gaseous MoCp(allyl), name: (allyl)(cyclopentadienyl)molybdenum / ωB97X-D3(BJ) (remark: a ground state's spin is unsure) / shortest distance from the central molybdenum atom to a ligand carbon atom: 2.095 Å / longest Mo–C distance from the central atom to a ligand: 2.352 Å / Cp-Mo-allyl angle: 148 degrees
gaseous Mo(tBu)F5⁺, doublet, in loosely held pieces, cation of: (tert-butyl)pentafluoromolybdenum / ωB97X-D3(BJ) / smallest Mo–C separation: 3.997 Å / smallest Mo–F separation: 1.785 Å
gaseous MoCp2Me2⁻, doublet, anion of: bis(cyclopentadienyl)dimethylmolybdenum / ωB97X-D3(BJ) / shortest distance from the central molybdenum atom to a ligand carbon atom: 2.184 Å / longest Mo–C distance from the central atom to a ligand: 2.826 Å / carbon–molybdenum–carbon angle: 78 deg / ∠(C–Mo–Cp)_min: 110 deg / maximum C–Mo–Cp_cent angle: 111 deg / Cp(centroid)–Mo–Cp(centroid) angle: 126 deg
gaseous MoCp2(NH2), name: amidobis(cyclopentadienyl)molybdenum / ωB97X-D3(BJ) / shortest distance from the central molybdenum atom to a ligand carbon atom: 2.263 Å / longest Mo–C distance from the central atom to a ligand: 2.313 Å / Mo–N separation: 2.057 Å / Cp(centroid)–Mo–Cp(centroid) angle: 146 deg / θ(Cp-Mo-N): 107 deg
gaseous MoMe5⁻, triplet, anion of: pentamethylmolybdenum / ωB97X-D3(BJ) / shortest distance from the central molybdenum atom to a ligand carbon atom: 2.121 Å / longest Mo–C distance from the central atom to a ligand: 2.260 Å / smallest C–Mo–C bond angle: 90 deg / max. bond angle C-Mo-C: 180 deg
gaseous MoCp2H2, name: bis(cyclopentadienyl)dihydridomolybdenum / ωB97X-D3(BJ) / shortest distance from the central molybdenum atom to a ligand carbon atom: 2.224 Å / longest Mo–C distance from the central atom to a ligand: 2.314 Å / r(Mo-H) (center to ligand): 1.672 Å / Cp(centroid)–Mo–Cp(centroid) angle: 152 deg / θ(Cp-Mo-H): 101 deg / hydrogen–molybdenum–hydrogen angle: 75 deg
gaseous Mo(EtCp)2H2, name: bis(ethylcyclopentadienyl)dihydridomolybdenum / ωB97X-D3(BJ) / shortest distance from the central molybdenum atom to a ligand carbon atom: 2.222 Å / longest Mo–C distance from the central atom to a ligand: 2.328 Å / r(Mo-H) (center to ligand): 1.668 Å / EtCp-Mo-EtCp angle: 152 degrees / EtCp-Mo-H angle: 101 degrees / hydrogen–molybdenum–hydrogen angle: 76 deg
gaseous Mo(C2H4)(CO), name: carbonyl(ethylene)molybdenum / ωB97X-D3(BJ) (remark: a ground state's spin is unsure) / shortest distance from the central molybdenum atom to a ligand carbon atom: 2.117 Å / longest Mo–C distance from the central atom to a ligand: 2.201 Å / C-Mo-C2H4 angle: 179 degrees
gaseous Mo(allyl)3, name: tris(allyl)molybdenum / ωB97X-D3(BJ) / shortest distance from the central molybdenum atom to a ligand carbon atom: 2.186 Å / longest Mo–C distance from the central atom to a ligand: 2.320 Å / smallest allyl-Mo-allyl angle: 103 degrees / largest allyl-Mo-allyl angle: 142 degrees
gaseous Mo(CO)3(CNMe)⁺, doublet, cation of: tricarbonyl(methyl isocyanide)molybdenum / ωB97X-D3(BJ) / shortest distance from the central molybdenum atom to a ligand carbon atom: 1.967 Å / longest Mo–C distance from the central atom to a ligand: 2.180 Å / smallest C–Mo–C bond angle: 82 deg / max. bond angle C-Mo-C: 176 deg
gaseous Mo(CO)5(PMe3), name: pentacarbonyl(trimethylphosphine)molybdenum / ωB97X-D3(BJ) / shortest distance from the central molybdenum atom to a ligand carbon atom: 2.023 Å / longest Mo–C distance from the central atom to a ligand: 2.043 Å / Mo–P separation: 2.461 Å / smallest C–Mo–C bond angle: 90 deg / max. bond angle C-Mo-C: 178 deg / minimum C-Mo-P angle: 87 deg
gaseous MoCp2F⁺, singlet, cation of: bis(cyclopentadienyl)fluoromolybdenum / ωB97X-D3(BJ) / shortest distance from the central molybdenum atom to a ligand carbon atom: 2.270 Å / longest Mo–C distance from the central atom to a ligand: 2.339 Å / Mo–F separation: 1.864 Å / Cp(centroid)–Mo–Cp(centroid) angle: 139 deg / θ(Cp-Mo-F): 110 deg
gaseous MoCpH2, name: (cyclopentadienyl)dihydridomolybdenum / ωB97X-D3(BJ) / shortest distance from the central molybdenum atom to a ligand carbon atom: 2.271 Å / longest Mo–C distance from the central atom to a ligand: 2.388 Å / r(Mo-H) (center to ligand): 1.746 Å / θ(Cp-Mo-H): 128 deg / hydrogen–molybdenum–hydrogen angle: 95 deg
gaseous MoCp2Br2, name: dibromobis(cyclopentadienyl)molybdenum / ωB97X-D3(BJ) / shortest distance from the central molybdenum atom to a ligand carbon atom: 2.215 Å / longest Mo–C distance from the central atom to a ligand: 2.365 Å / r(Mo-Br) (center to ligand): 2.584 Å / bromine–molybdenum–bromine angle: 82 deg / ∠(Br–Mo–Cp)_min: 106 deg / maximum Br–Mo–Cp_cent angle: 107 deg
gaseous Mo(MeCp)(NO)⁺, doublet, cation of: (methylcyclopentadienyl)(nitrosyl)molybdenum / ωB97X-D3(BJ) / shortest distance from the central molybdenum atom to a ligand carbon atom: 2.237 Å / longest Mo–C distance from the central atom to a ligand: 2.324 Å / Mo–N separation: 1.814 Å / MeCp-Mo-N angle: 122 degrees
gaseous Mo(EtCp)(NO)⁻, quartet, anion of: (ethylcyclopentadienyl)(nitrosyl)molybdenum / ωB97X-D3(BJ) / shortest distance from the central molybdenum atom to a ligand carbon atom: 2.420 Å / longest Mo–C distance from the central atom to a ligand: 2.474 Å / Mo–N separation: 1.749 Å / EtCp-Mo-N angle: 145 degrees
gaseous Mo(CO)5(CNMe), name: pentacarbonyl(methyl isocyanide)molybdenum / ωB97X-D3(BJ) / shortest distance from the central molybdenum atom to a ligand carbon atom: 2.029 Å / longest Mo–C distance from the central atom to a ligand: 2.130 Å / smallest C–Mo–C bond angle: 90 deg / max. bond angle C-Mo-C: 180 deg
gaseous MoCp2Cl2 / PBE0-D3(BJ) / shortest bond length from the central Mo to a ligand C atom: 2.239 Å / max. Mo-C bond length in the coordination sphere of the central Mo: 2.366 Å / center-to-ligand Mo-Cl distance: 2.444 Å / q_IAO(Mo) of the central atom: 1.00 e / atoms-in-molecules (AIM) charge of the central Mo: 1.57 e
gaseous [MoCp(CO)3]2 / PBE0-D3(BJ) / d_min(Mo-C), central atom to ligand: 1.953 Å / longest Mo–C coordination distance at the Mo center: 2.384 Å / q_IAO of the central Mo: 0.50 e / net atomic charge of the central molybdenum atom by Bader partitioning: 1.27 e / d(M···M), M = central atom: 3.190 Å
gaseous MoCpH2⁺, triplet, rearranged, cation of: (cyclopentadienyl)dihydridomolybdenum / ωB97X-D3(BJ) / smallest Mo–C separation: 2.237 Å / smallest Mo–H separation: 1.835 Å
gaseous Mo(CO)2(NH3)⁺, quartet, cation of: amminedicarbonylmolybdenum / ωB97X-D3(BJ) (remark: a ground state's spin is unsure) / shortest distance from the central molybdenum atom to a ligand carbon atom: 1.995 Å / longest Mo–C distance from the central atom to a ligand: 2.062 Å / Mo–N separation: 2.282 Å / carbon–molybdenum–carbon angle: 87 deg / minimum C-Mo-N angle: 99 deg / maximum C–Mo–N valence angle: 174 deg
gaseous Mo(CH2CHCHCH2)3 / PBE0-D3(BJ) / shortest bond length from the central Mo to a ligand C atom: 2.224 Å / max. Mo-C bond length in the coordination sphere of the central Mo: 2.371 Å / q_IAO(Mo) of the central atom: 0.84 e / atoms-in-molecules (AIM) charge of the central Mo: 1.33 e
gaseous MoMe5⁺, triplet, rearranged, cation of: pentamethylmolybdenum / ωB97X-D3(BJ) / smallest Mo–C separation: 2.049 Å
gaseous Mo(C4H6)(CO)2⁻, doublet, anion of: (butadiene)dicarbonylmolybdenum / ωB97X-D3(BJ) / shortest distance from the central molybdenum atom to a ligand carbon atom: 1.891 Å / longest Mo–C distance from the central atom to a ligand: 2.283 Å / carbon–molybdenum–carbon angle: 87 deg / smallest C-Mo-C4H6 angle: 107 degrees / largest C-Mo-C4H6 angle: 146 degrees
gaseous Mo(CO)5(N2)⁻, doublet, in loosely held pieces, anion of: pentacarbonyl(dinitrogen)molybdenum / ωB97X-D3(BJ) / smallest Mo–C separation: 1.935 Å / smallest Mo–N separation: 4.569 Å
gaseous MoCp2Cl2⁻, doublet, in loosely held pieces, anion of: dichlorobis(cyclopentadienyl)molybdenum / ωB97X-D3(BJ) / smallest Mo–C separation: 2.261 Å / smallest Mo–Cl separation: 2.440 Å
gaseous Mo(allyl)(CO), name: (allyl)(carbonyl)molybdenum / ωB97X-D3(BJ) (remark: a ground state's spin is unsure) / shortest distance from the central molybdenum atom to a ligand carbon atom: 1.868 Å / longest Mo–C distance from the central atom to a ligand: 2.170 Å / C-Mo-allyl angle: 92 degrees
gaseous MoMe(CO), name: carbonyl(methyl)molybdenum / ωB97X-D3(BJ) / shortest distance from the central molybdenum atom to a ligand carbon atom: 2.153 Å / longest Mo–C distance from the central atom to a ligand: 2.181 Å / carbon–molybdenum–carbon angle: 180 deg
gaseous Mo(iPr)F5⁺, doublet, in loosely held pieces, cation of: pentafluoro(isopropyl)molybdenum / ωB97X-D3(BJ) (remark: DFT may falsely share the charge between the ion's pieces) / smallest Mo–C separation: 3.385 Å / smallest Mo–F separation: 1.774 Å
gaseous Mo(vinyl)F5⁺, doublet, rearranged, cation of: pentafluoro(vinyl)molybdenum / ωB97X-D3(BJ) / smallest Mo–C separation: 3.239 Å / smallest Mo–F separation: 1.772 Å
gaseous MoCp(allyl)(CO)2, name: (allyl)dicarbonyl(cyclopentadienyl)molybdenum / ωB97X-D3(BJ) / shortest distance from the central molybdenum atom to a ligand carbon atom: 1.948 Å / longest Mo–C distance from the central atom to a ligand: 2.382 Å / carbon–molybdenum–carbon angle: 81 deg / angle subtended at Mo by C and the cyclopentadienyl ring centre: 121 deg / C-Mo-allyl angle: 98 degrees / Cp-Mo-allyl angle: 128 degrees
gaseous Mo(iPrCp)2H⁺, singlet, rearranged, cation of: hydridobis(isopropylcyclopentadienyl)molybdenum / ωB97X-D3(BJ) (remark: a ground state's spin is unsure) / smallest Mo–C separation: 2.234 Å / smallest Mo–H separation: 1.655 Å